Compound & Space group & Theory & Plasma frequency [eV] & Rms Fermi velocity [×10⁵ m/s] & Resistivity times mean free path [×10⁻¹⁶ Ω m²] & Lowest plasma frequency [eV] & Highest plasma frequency [eV] & Resistivity times mean free path along best axis [×10⁻¹⁶ Ω m²] \\
\hline
orthorhombic Ba3PtAg & Cmmm, orthorhombic & r2SCAN & 1.58 & 2.85 & 61.5 & 1.52 & 1.62 & 58.6 \\
rhombohedral Sr2Pd7 & R-3m, rhombohedral & r2SCAN & 2.97 & 2.95 & 19.5 & 2.83 & 3.04 & 19.0 \\
orthorhombic Mg4In2Ga & Cmcm, orthorhombic & r2SCAN & 5.54 & 8.42 & 14.5 & 5.26 & 5.90 & 13.8 \\
orthorhombic Fe3Co2Ir & Cmmm, orthorhombic & r2SCAN & 4.94 & 4.52 & 11.6 & 4.37 & 5.29 & 10.7 \\
trigonal Ta3MnGa2C2 & P3m1, trigonal & r2SCAN & 3.76 & 4.65 & 18.1 & 2.39 & 4.29 & 14.6 \\
orthorhombic Cr2Rh5Ge & Pbam, orthorhombic & r2SCAN & 3.10 & 2.49 & 14.2 & 2.33 & 3.90 & 9.60 \\
orthorhombic BaMgGaAl2 & Imm2, orthorhombic & r2SCAN & 3.92 & 6.21 & 21.7 & 2.88 & 4.50 & 17.4 \\
Y5Sc3 & P4mm & r2SCAN & 2.26 & 2.61 & 26.8 & 0.76 & 2.72 & 18.7 \\